diamond cubic Si, Bi–F defect pair (Bi_Si–F_i), μ_tot(q = +2) = 0 μB, μ_tot(q = +1) = 1 μB by r2SCAN (remark: one charge is never the lowest (negative U); the pair isn't bound at some charges) → total mass-weighted distortion ΔQ (+2/+1) 1.81 amu^½ Å, max. atomic displacement, +2/+1 0.29 Å
4H-SiC [P6_3mc], C–Mg defect pair (C_Si–Mg_Si), kk configuration on Si sites, total magnetic moment 1 μ_B for q = -1 and 0 μ_B for q = -2 by r2SCAN → total mass-weighted distortion ΔQ (-1/-2) 0.72 amu^½ Å, max. atomic displacement, -1/-2 0.07 Å
monoclinic HfO2 [P2_1/c], Sc–vacancy defect pair (Sc_Hf–V_O), 3-fold Hf-coordinated O site, mean distance 2.08 Å, total magnetic moment 0 μB for q = +1 and 1 μB for q = 0, metastable configuration for q = 0 by r2SCAN → total mass-weighted distortion ΔQ (+1/0) 3.24 amu^½ Å, max. atomic displacement, +1/0 0.24 Å